Calculated properties

La2PbI2 (R-3m), neutral vacant lead site, 35 atoms/cell
functional: r2SCAN+D3(BJ)
mean outward shift of the defect site's first shell of neighbours: 0.005 Å
largest shift of a host atom: 0.059 Å

Sc7In (Fm-3m), neutral vacant scandium site (next to 2 In and 10 Sc), 32 atoms/cell
functional: r2SCAN meta-GGA
mean outward shift of the defect site's first shell of neighbours: -0.022 Å
largest shift of a host atom: 0.069 Å